Calculated properties

We ran LDA (VWN) on cubic PbTiO3 (Pm-3m) and found that its calculated band gap is 1.57 eV. When AlBiF₆ (R3̄) (at 12 GPa) is calculated with vdW-DF3-opt2, the calculated band gap is 5.11 eV. When AuBa₄NaC₂O₁₀ (I4̄2m) (at 12 GPa) is calculated with HSE06, the calculated band gap is 4.58 eV. When Be2SbN3 (Cmc21) is calculated with HSE06, the calculated band gap is 3.15 eV.